We ran r²SCAN+rVV10 on the band of the Ge-H stretch of GeH bonded to three Ge (2 modes per cell) beside the reacting site before the step H2S(g) → SH* + H* (at two bonded surface atoms (bare Ge and bare Ge)) on Ge(110) covered with hydrogen except at the reacting site (1.4 nm² per periodic cell) and found that its harmonic band position averaged over modes with intensities as weights is 2032 cm-1, its anharmonic frequency (Morse estimate) is 1951 cm-1 and its harmonic wavenumber with deuterium substituted for hydrogen is 1447 cm-1.
We ran r²SCAN ΔSCF on r²SCAN+rVV10 geometries on an O atom (in C6H14O3V; bonded to C and V, and to Hf of the surface; one of 2 alike) of the adsorbed product of the step O-H* + VO(OiPr)3 → O-VO(OiPr)2* + iPrOH on OH-terminated m-HfO2(-111) (terminal OH: 2.3 nm⁻², bridging OH: 2.3 nm⁻²) (at a coverage of 0.76/nm²) (remark: not checked against measurements; the product may have lower forms) and found that its core-level O 1s binding-energy shift (relative to O bonded to C and V in gaseous VO(OiPr)3) is -0.13 eV, its initial-state part of the O 1s shift (relative to O bonded to C and V in gaseous VO(OiPr)3) is 0.92 eV and its final-state (screening) part of the O 1s shift (relative to O bonded to C and V in gaseous VO(OiPr)3) is -1.05 eV.